Cl on C's site next to a vacancy of C in 4H-SiC in P63mc (4H polytype, charge +3, on the C site with 4 Si at 1.89 Å and the C site with 4 Si at 1.88 to 1.90 Å) was studied in DFT-r2SCAN (remark: the vacancy's electrons may be shared out unevenly), where its QTAIM charge of a single Si atom 1.4 Å away from the defect centre equals 1.14 e, its q_Bader(Si) at 2.4 Å from the defect centre (mean of 2 atoms, lower-valued of 2 distinct sets there) equals 2.17 e, its partial charge q from Bader analysis of one Si atom 2.4 Å away from the defect center, the higher in signed value of 2 types there equals 2.73 e, its mean Bader charge on 2 C atoms at 2.6 Å from the defect centre equals -2.65 e, its mean Bader charge on 2 C atoms at 2.7 Å from the defect centre equals -2.72 e and its Bader charge of one Si atom 3.4 Å from the defect center (lower value of the 2 types at that distance) equals 2.33 e.
the reaction AlH3(N(CH3)3)* → AlH3* + N(CH3)3* on Mo(110) precovered with 10.7 F per nm² (1.12 nm² cell) was studied in harmonic transition-state theory on optB88-vdW//rev-vdW-DF2 (remark: the same calculation in rev-vdW-DF2 missed its lab check on clean surfaces' barriers; the layer rearranges into a higher form than its reference, and a lower one may exist; an adsorbed state may be short-lived; it may split as it lands; the layer has a lower arrangement that the search missed; the barrier may be too high, as the path starts above the reactants' lowest state; only an estimate, as no saddle converged; may be too fast, as any rise to the separated fragments isn't counted), where its log10 k_f(200 °C) in s⁻¹ equals -5.6, its log10 k_f(300 °C) in s⁻¹ equals -2.2 and its log10 k_f(400 °C) in s⁻¹ equals 0.1.